Simulation summary

| compound | symmetry | system | functional | remark | result |
|---|---|---|---|---|---|
| TiBe | Pm-3m | - | RPBE + Boltzmann transport with electron-phonon scattering | the same calculation in r2SCAN missed its lab check | phonon-limited resistivity at 295 K 24.1 μΩ cm; electron mean free path at 295 K, as ρλ over the phonon-limited resistivity 13.2 nm |
| surface reaction cyclo[C(CH2)CCHCHCH](ads) → cyclo[C(CH2)CCCHCH](ads) + H(ads) on ScSi(010) with Sc/Si termination (cell with c < a < b) | - | - | RPBE//rev-vdW-DF2 | not checked against measurements | reaction energy (each species adsorbed separately) 0.39 eV |
| alpha-Ga2O3 | R-3c | Ge_{Ga}, charge +1, no free-carrier scattering, 1e20 defects/cm³, averaged over directions | HSE06 (partly with r²SCAN force constants) + T-matrix and Boltzmann transport | the same calculation in r2SCAN missed its lab check on dopants that give free carriers | lattice thermal conductivity at 300 K (with only the defect's mass change) 14.7 W/(m K) |
| Cu2O(100) surface bearing 5.6 bridging OH groups per nm², representing the native oxide of copper | - | reaction OH* + BuSH → SBu* + H2O (BuSH = butanethiol), 1.43 nm² cell, gas at 10 Pa | transition-state theory on rev-vdW-DF2//r²SCAN+rVV10 | this method missed its lab check on sticking probabilities | log10 of the net rate per site in s⁻¹, ignoring competing reactions (150 °C) 0.1; log10 of the net rate per site in s⁻¹, ignoring competing reactions (250 °C) 0.0; log10 of the net rate per site in s⁻¹, ignoring competing reactions (350 °C) -0.1; log10 of the net rate per site in s⁻¹, ignoring competing reactions (450 °C) -0.2 |
| substrate-free ZrO2 film 8 cation layers thick, cut parallel to the (101) plane of the tetragonal P42/nmc crystal | - | indexed on a 3.6 × 3.6 × 5.2 Å cell, in-plane lattice relaxed, with areas as cut, bare | r²SCAN+rVV10 | not checked against measurements | mean bond length in cation layer 1 (counted from the surface, mean of both faces) 2.167 Å; mean bond length in cation layer 2 (counted from the surface, mean of both faces) 2.161 Å; mean bond length in cation layer 3 (counted from the surface, mean of both faces) 2.155 Å; mean bond length in cation layer 4 (counted from the surface, mean of both faces) 2.152 Å |
| wurtzite AlN | P6_3mc | Pt_{i}, with the pure elements as reservoirs | r²SCAN with HSE06 band edges | a lower state may be missing; not checked against measurements | formation energy with Fermi level in mid gap 7.73 eV; most stable charge with Fermi level in mid gap 0.00 e |
| Re2C | P6_3/mmc | - | r²SCAN+SOC | not checked against measurements | product ρλ of resistivity and mean free path (constant mean free path, along a) 16.1 ×10⁻¹⁶ Ω m²; product ρλ of resistivity and mean free path (constant mean free path, along c) 6.88 ×10⁻¹⁶ Ω m²; product ρλ of resistivity and mean free path (constant mean free path, averaged over directions) 11.1 ×10⁻¹⁶ Ω m² |
| Co | P6_3/mmc | freestanding nanowire (growth direction [10-10], diameter 0.93 nm), 28 atoms per repeat | RPBE on rescaled PBEsol geometries | not checked against measurements | excess energy over the bulk crystal (0 K) 0.669 eV/atom; excess energy per nominal surface area (0 K) 2.30 J/m² |
| t-phase (P42/nmc) Hf0.5Zr0.5O2 with Si dopants on 3.12% of cation sites and non-charge-compensating vacancies on 1.56% of O sites | - | stress-free, one quasi-random Zr16Hf15SiO63 cell | DFT-HSE06 | not checked against measurements | calculated band gap (counting any defect levels) 2.20 eV |
| Cl interstitial in 5:1:3 (In:Ga:Zn) amorphous In-Ga-Zn oxide | - | mean over sites, Fermi level at the conduction band minimum, against ½Cl2 | DFT-HSE06 | a learned potential made the glass; not checked against measurements | formation energy (charge -1) -0.35 eV |
| interstitial H at the (211) twin boundary in θ-CuAl2 | - | one solute atom per 0.74 nm² | DFT-r2SCAN | not checked against measurements | segregation energy from an interstitial site in bulk CuAl2 (negative if bound) (most stable site) -0.12 eV |
| a-HfO2 with an OH site density of 6.7 sites/nm² | - | inhibitor layer of 3-hexyne (bound by hexyne + H* → C6H11*), 1.19 nm² cell, 0.8 molecules per nm² | r²SCAN+rVV10 | one patch of a glass that a learned potential made; this layer may not form | mean length of the C-O bonds to the surface 1.35 Å; mean Bader charge of a molecule's largest adsorbed fragment 0.58 e; change in the cell's dipole moment from the uninhibited surface (positive if its positive end points outward) -0.02 e Å |
| Si28B6P4O75 glass (a borophosphosilicate with Si, B and P in the atomic proportions 14:3:2) | - | one N2 molecule, at one cell's bottleneck, in a ring of 5 Si, 2 B and 7 O atoms, centred 1.97 Å from the nearest atom of the undisturbed glass, closest contact N to B 2.59 Å | r²SCAN on r²SCAN+rVV10 geometries | not checked against measurements; the glass is a bond-switching model | barrier to permeation (highest point of the easiest path through the glass, relative to the free gas) 1.30 eV; barrier to diffusion (highest point of the easiest path through the glass, relative to the lowest site) 1.25 eV |
| Mo(110) (clean surface) | - | MoCl5 adsorbed on a full inhibitor layer of tris(dimethylamino)(methyl)silane (bound by SiMe(NMe2)3 → SiC5H15N2* + C2H6N*; 1.3 per nm²), less one molecule per cell,, 1.54 nm² cell | transition-state theory on rev-vdW-DF2//r²SCAN+rVV10 | not checked against measurements; its electronic state is in doubt; with estimated vibrations | Arrhenius activation energy of molecular desorption (400 °C) 6.57 eV; log10 of the rate constant of molecular desorption in s⁻¹ (250 °C) -45.3; log10 of the rate constant of molecular desorption in s⁻¹ (400 °C) -31.2; log10 of the rate constant of molecular desorption in s⁻¹ (550 °C) -22.2 |
| gas-phase DEA reaction e⁻ + BiS → Bi⁻ + S | - | - | r²SCAN-D4//ωB97X-D3(BJ) | not checked against measurements | thermochemical threshold energy at 0 K 2.27 eV |
| fluorine substituting for oxygen in amorphous InGaZnO4 with a low density of 5.24 g/cm³ | - | mean over sites | DFT-r2SCAN | a learned potential made the glass; not checked against measurements; some of its traps are shallow in r2SCAN, and may ionise in a larger cell | transition level below conduction band (+1/-1) -0.65 eV |
| gas-phase ion-pair formation e⁻ + CoMe(CO) → Co(CO)⁺ + CH3⁻ + e⁻ | - | - | r²SCAN-D4//ωB97X-D3(BJ) | not checked against measurements | thermochemical threshold energy at 0 K 10.02 eV |
| t-phase (P42/nmc) HfO2 with Si dopants on 6.25% of cation sites filling adjacent cation planes in turn, planes normal to b in the polar phase | - | stress-free, Hf30Si2O64 cell | DFT-HSE06 | not checked against measurements; the tetragonal cell is distorted, and is tetragonal only on average | mean optical permittivity 4.31 |
| transition state of the gas-phase silylation Rh(C2H4)2(acac) + SiH4 → Rh(C2H4)2(SiH3) + Hacac | - | singlet path, step 1 of 2; Hacac: acetylacetone (enol), acac: acetylacetonate | ωB97X-D3(BJ) | - | Rh-O distance (bond that the reaction breaks) 2.03 Å; Rh-O Mayer bond order (bond that the reaction breaks) 0.77; H-Si distance (bond that the reaction breaks) 1.60 Å; H-Si Mayer bond order (bond that the reaction breaks) 0.60; Rh-Si distance (bond that the reaction forms) 2.52 Å; Rh-Si Mayer bond order (bond that the reaction forms) 0.51 |
| the aqueous cleavage of the Si-C bond of Si(OH)3-CH3 (a cluster model of a low-k organosilicate) by H3PO4 | - | 3 further explicit waters, etchant at 1 mol/L, dissociative path | PBE0-D3(BJ)/SMD//B3LYP-D4 | this method missed its lab check; the change with temperature is unreliable | log10 of the Eyring rate per bond in s⁻¹ (80 °C, 1 mol/L of etchant) -12.3; log10 of the Eyring rate per bond in s⁻¹ (160 °C, 1 mol/L of etchant) -9.6 |
| NbAs | I4_1md | freestanding 1.77 nm thick membrane with (001) surface orientation, made, 12 atomic layers, unlike faces with the top one Nb-terminated, with 8.3 F atoms/nm² adsorbed in an ordered layer on the top face, 300 K, current along the less conductive in-plane <100> axis | DFT-r2SCAN | not checked against measurements; for the clean film: magnetic here, unlike the bulk, perhaps spuriously | ratio to the clean film's ballistic conductance (along the same crystal direction) 0.783 |
| ligand-exchange intermediate for MoO2I2(g) + BH3(g) → MoH(O)2I(g) + BH2I(g) | - | singlet, with both the old and the new bonds | PW6B95-D3(BJ)//ωB97X-D3(BJ) | not checked against measurements | enthalpy at 298 K relative to the separated reactants -61.4 kJ/mol |
| H2O/r-TiO2(110) (clean) | - | coverage 0.87 per nm², intact | r²SCAN+rVV10 | - | shortest bond from adsorbate O to surface Ti 2.19 Å; shortest hydrogen bond (O-H···O, from the adsorbate's H to the acceptor) 1.88 Å; largest change in O-H bond length on adsorption 0.025 Å |
| Si(110):H, one H on each top Si atom, after substituting Cl for 0.8 H per nm² | - | 1.25 nm² cell | r²SCAN+rVV10 | this method missed its lab check on level shifts | shift of the vacuum level from the unmodified surface (against the potential deep in the slab) 0.17 eV |